DFT results

* YCu2Zn (space group Pnma), neutral copper-site vacancy (VCu) (9-fold site), 32-atom supercell, elemental reference states: DFT-PBEsol formation energy 0.74 eV
* Ba5Sr4 (space group I4/mmm), neutral barium-site vacancy (VBa) (next to 8 Ba), in the barium-rich limit, using a cell of 27 atoms: DFT-PBEsol formation energy 0.98 eV
* BaAu8Cu4 (space group C2/m), neutral gold-site vacancy (VAu) (14-fold site), 26-atom supercell, elemental reference states: r2SCAN+D4 formation energy 0.64 eV
* TaNbCu3Al3 (space group P4mm), neutral copper-site vacancy (VCu) (next to 4 Al, 4 Cu and 4 Nb), 32-atom supercell, elemental reference states: DFT-HSE06 (remark: doubtful: it includes the strain energy of another functional's geometry) formation energy 1.36 eV
* WMoSSe3 (space group P-6m2), neutral selenium-site vacancy (VSe) (site 3 of 3), 36-atom supercell, elemental reference states: r2SCAN+D3(BJ)-ATM formation energy 2.99 eV
* Ba3NbTi2O9 (space group P-3m1), neutral Ti vacancy, 30-atom cell, from the pure elements: DFT-r2SCAN formation energy 10.61 eV
* TiMo3Te8 (space group P-6m2), neutral tellurium-site vacancy (VTe) (site 1 of 4), 36-atom supercell, elemental reference states: mBEEF (remark: doubtful: it includes the strain energy of another functional's geometry) formation energy 2.04 eV
* In3GaAl2N6 (space group R3), neutral indium-site vacancy (VIn), 24-atom supercell, elemental reference states: DFT-HSE06 formation energy 6.33 eV
* HfZrCu6 (space group Pmm2), neutral copper-site vacancy (VCu) (site 4 of 4), 32-atom supercell, elemental reference states: PET-OMat-S (machine-learned potential) formation energy 1.03 eV
* CaMgLa2 (space group P4mm), neutral interstitial oxygen atom (O_i), 32-atom supercell, elemental reference states: DFT-HSE06 (remark: doubtful: it includes the strain energy of another functional's geometry) formation energy -5.43 eV
* ScAl5N6 (space group P-4m2), neutral interstitial hydrogen atom (H_i), 48-atom supercell, elemental reference states: DFT-PBEsol formation energy 1.42 eV
* Mg3MoO6 (space group R-3), neutral interstitial hydrogen atom (H_i), 40-atom supercell, elemental reference states: mBEEF (remark: doubtful: it includes the strain energy of another functional's geometry) formation energy 0.41 eV
* MgCu6Al (space group P-6m2), neutral interstitial carbon atom (C_i), 24-atom supercell, elemental reference states: DFT-r2SCAN formation energy 2.35 eV
* Sn2Ge11Si3 (space group Pm), neutral Si vacancy (next to 1 Ge, 1 Si and 2 Sn), 32-atom cell, from the pure elements: MACE-MPA-0 (machine-learned potential) formation energy 1.05 eV
* HfWRuC (space group P-6m2), neutral interstitial hydrogen atom (H_i), 32-atom supercell, elemental reference states: r2SCAN+rVV10 (remark: doubtful: it includes the strain energy of another functional's geometry) formation energy -0.50 eV
* Ba3Pt7Pd2 (space group C2/m), neutral interstitial barium (Ba_i), 36-atom supercell, elemental reference states: DFT-PBEsol (remark: doubtful: a label or description may not fit the structure that was computed) formation energy 3.22 eV